Crystal & Space group & Case & Functional & Remark & Result & measured \\
\hline
Ti3CAsN & P-3m1 & V_Ti^0 center (next to 3 C), 48-atom simulation cell, with respect to the elemental phases & GGA-PBEsol & - & energy of formation 5.31 eV & - \\
Mg2Cd3S3Se2 (11-20) surface & R3m & 8.3 Å thick film & r2SCAN+D4 & - & IP 6.14 eV & - \\
PtTa2Se6 & C2/m & isolated sheet, 2-layer-thick film & rVV10 & - & near-Fermi-level density of states (DOS, window half-width ≈ 0.2 eV) 0.161 states/eV per atom & - \\
Sc7P3 & P6_3mc & - & HSE & - & near-Fermi-level density of states (DOS, window half-width ≈ 0.4 eV) 0.598 states/eV per atom & - \\
HfZrAg (110) surface & P4/mmm & 6.8 Å thick film & r2SCAN+SOC & - & WF 3.77 eV & - \\
LaBi3In4O12 & Pm & - & revTPSS & - & average electron effective mass 0.96 m_e & - \\
In4Al3Sb7 & Cm & V_Sb^0 center (site 3 of 7), 42-atom simulation cell, with respect to the elemental phases & GGA-PBEsol & doubtful & energy of formation 2.96 eV & - \\
Nb4W5 (100) surface & I4/mmm & 19.2 Å thick film & r2SCAN+D3(BJ)-ATM & - & surface energy σ 4.06 J/m² & - \\
PtAu & Cmmm & - & vdW-DF3-opt1 & doubtful: it includes the strain energy of another functional's geometry & formation energy from the elements 0.04 eV/atom & - \\
HfTiAsP & P-6m2 & Zr substituting for Hf, 1 in 8 & DFT-LDA & - & near-Fermi-level density of states (DOS, window half-width ≈ 0.4 eV) 0.355 states/eV per atom & - \\
LaY5As6 & C2/m & - & GGA-PBEsol & - & near-Fermi-level density of states (DOS, window half-width ≈ 0.4 eV) 0.126 states/eV per atom & - \\
Pt2ZnGa2 (100) surface & P4/mbm & 3.5 Å thick film & HSE & doubtful & WF 4.40 eV & - \\
BaCuSeF (100) surface & P4/nmm & 6.2 Å thick film & HISS+SOC & doubtful: it includes the strain energy of another functional's geometry & surface energy σ 0.55 J/m² & - \\
CaLa4Te5 & I4/m & N_i^0 center, periodic cell with 30 atoms & HSE & - & near-Fermi-level density of states (DOS, window half-width ≈ 0.4 eV) 0.405 states/eV per atom & - \\
CaCr2Se4 & P2/m & - & PBEsol+DMFT & - & maximum PM-phase persistent d-shell moment 3.300 Bohr magnetons; maximum equal-time d-shell moment 3.500 Bohr magnetons & - \\
kesterite Cu2ZnSnSe4 & - & Ge_Cu center (site 1 of 2), 1 out of 8 & r2SCAN+D3(BJ) & - & calculated energy gap between occupied and unoccupied states 0.000 eV & - \\
Ba2AuIn4Ge3 & P-4m2 & Hg_In center (site 3 of 3), with 25% mercury & DFT-LDA & - & near-Fermi-level density of states (DOS, window half-width ≈ 0.4 eV) 0.435 states/eV per atom & - \\
MgMoN2 & P6_3/mmc & La_Mo center, 1 out of 8 & r²SCAN & - & largest single-site spin moment (m_max) 0.128 Bohr magnetons & - \\
GaNbO4 (010) surface & P2/c & 16.7 Å thick film & HISS+SOC & - & electron affinity (EA) 3.88 eV & - \\
Sc3VO7 & C222_1 & - & MN15 & - & calculated maximum bandgap in the neighbourhood of the Fermi energy 4.809 eV; calculated energy gap between occupied and unoccupied states 4.809 eV & - \\
ThFe2Ge2 & I4/mmm & Bi_Ge center, 1 out of 10 & OFR2 & - & near-Fermi-level density of states (DOS, window half-width ≈ 0.4 eV) 0.765 states/eV per atom & - \\
PbGe3STe3 & Cm & - & PET-OMat-S (machine-learned potential) & - & cell volume per atom 28.7 Å^3/atom & - \\
KPbIrH6 & P3m1 & - & GGA-PBEsol & - & bulk modulus B 19 GPa & - \\
CoNiSi2 & P2_1 & - & GGA-PBEsol & - & formation energy from the elements -0.64 eV/atom & - \\
Fr2WBr6 (111) surface & Fm-3m & 18.5 Å thick film & r²SCAN & - & near-Fermi-level density of states (DOS, window half-width ≈ 0.2 eV) 1.489 states/eV per atom & - \\
Cs2TiClBr5 (100) surface & I4mm & 7.5 Å thick film & HSE & - & nearest-neighbor distance averaged over all atoms 2.718 Å; film thickness measured between the outermost atomic centers 7.177 Å; shortest interatomic contact 2.318 Å & - \\
SrCaSi & P31m & - & GGA-PBEsol & doubtful: the k-points may have missed a band edge, or a crossing of bands & calculated energy gap between occupied and unoccupied states 0.019 eV & - \\
stannite Cu2CdGeSe4 & - & - & r²SCAN & - & a-axis lattice constant 5.774 Å; c 11.08 Å & a = 5.748, c = 11.053 Å (α, stannite type) \\
TiFeCoSn & F-43m & - & OFR2 & - & calculated energy band gap 0.00 eV & - \\
K2CuPbN6O12 & Fmmm & Cu_i^0 center, periodic cell with 44 atoms & HSE & - & total magnetic moment per cell 1 Bohr magnetons & - \\
La2PtGa & P2_1/m & N_i^0 center, periodic cell with 32 atoms & r²SCAN & - & maximum atomic displacement in the host lattice 0.194 Å & - \\
AgAlO2 & - & film with its surfaces parallel to the (100) planes, approx. thickness 11 Å, Au instead of the outermost Ag & GGA-PBEsol & - & IP 6.08 eV & - \\